Compound  Theory  Remark  Result
Cl adatom on a freestanding 2H-MoS₂ monolayer  r2SCAN+rVV10  not checked against measurements  E_form (neutral, from Cl₂ gas) 0.46 eV
O on Se's site beside O on Se's site in the same plane in free-standing monolayer 2H-WSe2  rev-vdW-DF2  a lower bound, as the guest's own compounds aren't counted; not checked against measurements  defect formation energy in the neutral charge state, W-rich limit, O₂ gas as the O reservoir -5.10 eV; defect formation energy in the neutral charge state, Se-rich limit, O₂ gas as the O reservoir -3.62 eV
an adatom of Hf on free-standing monolayer 2H-MoTe2  rev-vdW-DF2  the same atoms are lower as another defect; not checked against measurements  E_f (q = 0) vs. hcp Hf 4.55 eV
freestanding SnO monolayer with two adjacent O vacancies in the same O plane  rev-vdW-DF2  not checked against measurements  E_form (neutral, from O₂ gas) 7.79 eV; energy of formation when neutral, tin-rich environment 2.54 eV; energy of formation when neutral, oxygen-rich environment 7.79 eV
H_ad–Zr_W complex, free-standing 2H-phase WS₂ single layer  HSE06  the same atoms are lower as another defect; a lower bound, as the guest's own compounds aren't counted; not checked against measurements  E_form (neutral, W-rich, Zr ref. hcp Zr, H ref. H₂ gas) -0.17 eV; E_form (neutral, S-rich, Zr ref. hcp Zr, H ref. H₂ gas) -2.92 eV
Ni_Mo defect in a free-standing 2H-MoSe₂ monolayer  rev-vdW-DF2  a lower bound, as the guest's own compounds aren't counted; not checked against measurements  formation energy of the neutral defect under Mo-rich conditions, with μ_Ni referenced to fcc Ni 3.72 eV; formation energy of the neutral defect under Se-rich conditions, with μ_Ni referenced to fcc Ni 1.87 eV
N substituting for S in free-standing monolayer 1T-HfS₂  r2SCAN+rVV10  depends on the cell's size; a lower bound, as the guest's own compounds aren't counted; not checked against measurements  defect formation energy in the neutral charge state, Hf-rich limit, N₂ gas as the N reservoir -0.95 eV; defect formation energy in the neutral charge state, S-rich limit, N₂ gas as the N reservoir 1.65 eV
Cu substituting for Sn in free-standing monolayer 1T-SnS₂  rev-vdW-DF2  a lower bound, as the guest's own compounds aren't counted; not checked against measurements  formation energy of the neutral defect under Sn-rich conditions, with μ_Cu referenced to fcc Cu 2.39 eV; formation energy of the neutral defect under S-rich conditions, with μ_Cu referenced to fcc Cu 1.28 eV
B substituting for In in free-standing monolayer InSe  r2SCAN+rVV10  not checked against measurements  formation energy when neutral (from α-B and solid In) 1.96 eV
O on Se's site in free-standing monolayer 1T-HfSe2  rev-vdW-DF2  a lower bound, as the guest's own compounds aren't counted; not checked against measurements  defect formation energy in the neutral charge state, Hf-rich limit, O₂ gas as the O reservoir -4.89 eV; defect formation energy in the neutral charge state, Se-rich limit, O₂ gas as the O reservoir -2.98 eV
substitutional point defect P_N in an unsupported h-BN monolayer  r2SCAN+rVV10  depends on the cell's size; not checked against measurements  formation energy when neutral (from black P and N2 gas) 4.17 eV